{"formula": "W₁₅Mo₁₆Fe", "sg": "No. 216", "xc": "GGA-PBEsol", "volume [Å³ per atom]": 15}
{"formula": "Zn₂Ga₂O₅", "sg": "No. 160", "xc": "HSE06", "energy of formation [eV per atom]": -1.7}
{"formula": "Sc2Zr8O19", "sg": "P-4m2", "xc": "DD-r2SCANH with spin-orbit coupling", "excess of the least direct gap over the band gap by DD-r2SCANH [eV]": 0.13}
{"formula": "pyrophanite (MnTiO3)", "sg": "R-3", "xc": "HSE06, on the structure from r2SCAN+U, of the electrons alone, at long wavelengths", "refractive index": 2.248, "birefringence": 0.175, "expt.": "refractive index 2.481 (pyrophanite, single crystal, at 589 nm, in the basal plane, relative to air), size of the birefringence 0.27 (pyrophanite, at 589 nm)"}
{"formula": "ordered InSe₀.₅S₂.₅", "sg": "No. 1", "xc": "r2SCAN+rVV10, without spin-orbit coupling, over all directions", "mean electron mass [electron masses]": 1.73}
{"formula": "SrGa₂O₄ (strontium gallate)", "sg": "No. 14", "xc": "a fit to the RPA's screening (on r2SCAN's bands)", "inverse range of the screening [Å⁻¹]": 1.35}
{"formula": "ScMn₆GaGe₅", "sg": "No. 187", "xc": "r²SCAN", "volume [Å³ per atom]": 14}
{"formula": "stannite-type Cu₂ZnSiTe₄", "xc": "DD-r2SCANH with spin-orbit coupling", "calculated band gap [eV]": 0.9, "expt.": "band gap 1.47 eV (tetragonal)"}